DFT results

crystal & case & method & remark & result \\
\hline
hydrogen interstitial (H_i) in a-In-Ga-Zn-O with In:Ga:Zn = 1:3:2 & 168-atom supercell, sample 7 & HSE06 + transition-state theory with r²SCAN prefactors & a learned potential made the glass; the activation energy is too high, to judge by measurements & activation energy for defect diffusion (charge +1, 100–400 °C) 1.07 eV; log D$_{0}$ (base 10, D$_{0}$ in cm²/s) from the Arrhenius relation D = D$_{0}$ exp(-E$_{a}$/kT), q = +1, 100 to 400 °C -1.8 \\
oxygen vacancy (V_O) in amorphous indium gallium zinc oxide with In:Ga:Zn = 1:3:6 & 154-atom supercell, sample 1 & HSE06 (relaxed in HSE06) + transition-state theory with r²SCAN prefactors & a learned potential made the glass; not checked against measurements & activation energy for defect diffusion (charge +2, 100–400 °C) 1.66 eV; log D$_{0}$ (base 10, D$_{0}$ in cm²/s) from the Arrhenius relation D = D$_{0}$ exp(-E$_{a}$/kT), q = +2, 100 to 400 °C -0.4 \\
interstitial H in a-InGaZnO$_{4}$ at a reduced density of 5.24 g/cm³ & 168-atom supercell, sample 8 & r²SCAN + transition-state theory & a learned potential made the glass; the activation energy is too high, to judge by measurements & activation energy for defect diffusion (charge +1, 100–400 °C) 1.49 eV; log D$_{0}$ (base 10, D$_{0}$ in cm²/s) from the Arrhenius relation D = D$_{0}$ exp(-E$_{a}$/kT), q = +1, 100 to 400 °C -1.9 \\
interstitial H in amorphous In-Ga-Zn oxide (In:Ga:Zn = 1:1:2) & mean over samples & r²SCAN + transition-state theory & a learned potential made the glass; the activation energy is too high, to judge by measurements & activation energy for defect diffusion (charge +1, 100–400 °C) 1.15 eV \\
oxygen vacancy (V_O) in amorphous indium gallium zinc oxide with In:Ga:Zn = 5:1:3 & 168-atom supercell, sample 2 & r²SCAN + transition-state theory & a learned potential made the glass; not checked against measurements; corrected for the glass's own relaxation & activation energy for defect diffusion (charge +2, 100–400 °C) 1.14 eV; log D$_{0}$ (base 10, D$_{0}$ in cm²/s) from the Arrhenius relation D = D$_{0}$ exp(-E$_{a}$/kT), q = +2, 100 to 400 °C -2.4 \\
H_i in a-In$_{2}$O$_{3}$ & 180-atom supercell, sample 4 & HSE06 + transition-state theory with r²SCAN prefactors & a learned potential made the glass; the activation energy is too high, to judge by measurements & activation energy for defect diffusion (charge +1, 100–400 °C) 1.31 eV; log D$_{0}$ (base 10, D$_{0}$ in cm²/s) from the Arrhenius relation D = D$_{0}$ exp(-E$_{a}$/kT), q = +1, 100 to 400 °C -1.0 \\
hydrogen interstitial (H_i) in a-In-Ga-Zn-O with In:Ga:Zn = 1:2:1 & 171-atom supercell, sample 6 & DD-PBE0 + transition-state theory with r²SCAN prefactors & a learned potential made the glass; the activation energy is too high, to judge by measurements & activation energy for defect diffusion (charge +1, 100–400 °C) 1.22 eV; log D$_{0}$ (base 10, D$_{0}$ in cm²/s) from the Arrhenius relation D = D$_{0}$ exp(-E$_{a}$/kT), q = +1, 100 to 400 °C -1.7 \\
hydrogen interstitial (H_i) in a-In-Ga-Zn-O with In:Ga:Zn = 5:1:6 & 162-atom supercell, sample 6 & HSE06 + transition-state theory with r²SCAN prefactors & a learned potential made the glass; the activation energy is too high, to judge by measurements & activation energy for defect diffusion (charge +1, 100–400 °C) 1.08 eV; log D$_{0}$ (base 10, D$_{0}$ in cm²/s) from the Arrhenius relation D = D$_{0}$ exp(-E$_{a}$/kT), q = +1, 100 to 400 °C -1.1 \\
an O vacancy in amorphous In-Ga oxide (In:Ga = 3:1) & 180-atom sample no. 2 & HSE06 (relaxed in HSE06) + transition-state theory with r²SCAN prefactors & a learned potential made the glass; not checked against measurements & activation energy for defect diffusion (charge +2, 100–400 °C) 1.71 eV; log D$_{0}$ (base 10, D$_{0}$ in cm²/s) from the Arrhenius relation D = D$_{0}$ exp(-E$_{a}$/kT), q = +2, 100 to 400 °C -0.6 \\
interstitial H in amorphous Ga-Zn oxide (Ga:Zn = 2:1) & mean over samples & DD-PBE0 + transition-state theory with r²SCAN prefactors & a learned potential made the glass; the activation energy is too high, to judge by measurements & activation energy for defect diffusion (charge +1, 100–400 °C) 1.25 eV \\
interstitial H in amorphous In-Ga oxide (In:Ga = 1:2) & 180-atom sample no. 6 & r²SCAN + transition-state theory & a learned potential made the glass; the activation energy is too high, to judge by measurements & activation energy for defect diffusion (charge +1, 100–400 °C) 1.12 eV; log D$_{0}$ (base 10, D$_{0}$ in cm²/s) from the Arrhenius relation D = D$_{0}$ exp(-E$_{a}$/kT), q = +1, 100 to 400 °C -2.0 \\
oxygen vacancy (V_O) in amorphous indium gallium zinc oxide with In:Ga:Zn = 3:2:1 & 174-atom supercell, sample 5 & HSE06 + transition-state theory with r²SCAN prefactors & a learned potential made the glass; not checked against measurements & activation energy for defect diffusion (charge +2, 100–400 °C) 1.32 eV; log D$_{0}$ (base 10, D$_{0}$ in cm²/s) from the Arrhenius relation D = D$_{0}$ exp(-E$_{a}$/kT), q = +2, 100 to 400 °C -1.1 \\
O vacancy in a-Ga$_{2}$O$_{3}$ & 180-atom supercell, sample 8 & r²SCAN + transition-state theory & a learned potential made the glass; not checked against measurements & activation energy for defect diffusion (charge +2, 100–400 °C) 1.29 eV; log D$_{0}$ (base 10, D$_{0}$ in cm²/s) from the Arrhenius relation D = D$_{0}$ exp(-E$_{a}$/kT), q = +2, 100 to 400 °C -2.5 \\
an O vacancy in amorphous In-Ga oxide (In:Ga = 1:1) & 180-atom sample no. 6 & r²SCAN + transition-state theory & a learned potential made the glass; not checked against measurements & activation energy for defect diffusion (charge +2, 100–400 °C) 1.13 eV; log D$_{0}$ (base 10, D$_{0}$ in cm²/s) from the Arrhenius relation D = D$_{0}$ exp(-E$_{a}$/kT), q = +2, 100 to 400 °C -2.8 \\
O-vacancy defect in an a-In-Zn-O film composition of In:Zn = 1:3 (atomic) & averaged over samples & HSE06 (relaxed in HSE06) + transition-state theory with r²SCAN prefactors & a learned potential made the glass; not checked against measurements & activation energy for defect diffusion (charge +2, 100–400 °C) 1.27 eV \\
O-vacancy defect in an a-Ga-Zn-O film composition of Ga:Zn = 1:5 (atomic) & 150-atom supercell, sample 2 & r²SCAN + transition-state theory & a learned potential made the glass; not checked against measurements & activation energy for defect diffusion (charge +2, 100–400 °C) 1.74 eV; log D$_{0}$ (base 10, D$_{0}$ in cm²/s) from the Arrhenius relation D = D$_{0}$ exp(-E$_{a}$/kT), q = +2, 100 to 400 °C -1.1 \\
O-vacancy defect in an a-Ga-Zn-O film composition of Ga:Zn = 5:1 (atomic) & 174-atom supercell, sample 6 & HSE06 + transition-state theory with r²SCAN prefactors & a learned potential made the glass; not checked against measurements & activation energy for defect diffusion (charge +2, 100–400 °C) 1.94 eV; log D$_{0}$ (base 10, D$_{0}$ in cm²/s) from the Arrhenius relation D = D$_{0}$ exp(-E$_{a}$/kT), q = +2, 100 to 400 °C 0.0 \\
interstitial H in amorphous In-Zn oxide (In:Zn = 1:2) & 156-atom sample no. 3 & r²SCAN + transition-state theory & a learned potential made the glass; the activation energy is too high, to judge by measurements & activation energy for defect diffusion (charge +1, 100–400 °C) 1.47 eV; log D$_{0}$ (base 10, D$_{0}$ in cm²/s) from the Arrhenius relation D = D$_{0}$ exp(-E$_{a}$/kT), q = +1, 100 to 400 °C -0.2 \\
interstitial H in amorphous In-Ga-Zn oxide (In:Ga:Zn = 3:1:1) & 168-atom sample no. 5 & HSE06 + transition-state theory with r²SCAN prefactors & a learned potential made the glass; the activation energy is too high, to judge by measurements & activation energy for defect diffusion (charge +1, 100–400 °C) 1.30 eV; log D$_{0}$ (base 10, D$_{0}$ in cm²/s) from the Arrhenius relation D = D$_{0}$ exp(-E$_{a}$/kT), q = +1, 100 to 400 °C -0.6 \\
hydrogen interstitial defect in a-In-Ga-O, In/Ga = 2/1 & 180-atom supercell, sample 8 & HSE06 + transition-state theory with r²SCAN prefactors & a learned potential made the glass; the activation energy is too high, to judge by measurements & activation energy for defect diffusion (charge +1, 100–400 °C) 1.35 eV; log D$_{0}$ (base 10, D$_{0}$ in cm²/s) from the Arrhenius relation D = D$_{0}$ exp(-E$_{a}$/kT), q = +1, 100 to 400 °C -1.2 \\
hydrogen interstitial (H_i) in a-In-Ga-Zn-O with In:Ga:Zn = 1:1:4 & 156-atom supercell, sample 2 & DD-PBE0 + transition-state theory with r²SCAN prefactors & a learned potential made the glass; the activation energy is too high, to judge by measurements & activation energy for defect diffusion (charge +1, 100–400 °C) 1.28 eV; log D$_{0}$ (base 10, D$_{0}$ in cm²/s) from the Arrhenius relation D = D$_{0}$ exp(-E$_{a}$/kT), q = +1, 100 to 400 °C -1.0 \\
an O vacancy in amorphous In-Zn oxide (In:Zn = 1:5) & 150-atom sample no. 1 & HSE06 (relaxed in HSE06) + transition-state theory with r²SCAN prefactors & a learned potential made the glass; not checked against measurements; corrected for the glass's own relaxation & activation energy for defect diffusion (charge +2, 100–400 °C) 1.15 eV; log D$_{0}$ (base 10, D$_{0}$ in cm²/s) from the Arrhenius relation D = D$_{0}$ exp(-E$_{a}$/kT), q = +2, 100 to 400 °C -0.6 \\
interstitial H in amorphous In-Ga-Zn oxide (In:Ga:Zn = 4:1:1) & 174-atom sample no. 6 & HISS + transition-state theory with r²SCAN prefactors & a learned potential made the glass; the activation energy is too high, to judge by measurements; the highest saddle's energy is only estimated & activation energy for defect diffusion (charge +1, 100–400 °C) 1.97 eV; log D$_{0}$ (base 10, D$_{0}$ in cm²/s) from the Arrhenius relation D = D$_{0}$ exp(-E$_{a}$/kT), q = +1, 100 to 400 °C 0.1 \\
oxygen vacancy (V_O) in amorphous indium gallium zinc oxide with In:Ga:Zn = 4:2:3 & averaged over samples & HISS + transition-state theory with r²SCAN prefactors & a learned potential made the glass; not checked against measurements & activation energy for defect diffusion (charge +2, 100–400 °C) 1.57 eV \\
hydrogen interstitial (H_i) in a-In-Ga-Zn-O with In:Ga:Zn = 2:3:1 & 174-atom supercell, sample 7 & DD-PBE0 + transition-state theory with r²SCAN prefactors & a learned potential made the glass; the activation energy is too high, to judge by measurements & activation energy for defect diffusion (charge +1, 100–400 °C) 1.35 eV; log D$_{0}$ (base 10, D$_{0}$ in cm²/s) from the Arrhenius relation D = D$_{0}$ exp(-E$_{a}$/kT), q = +1, 100 to 400 °C -1.6 \\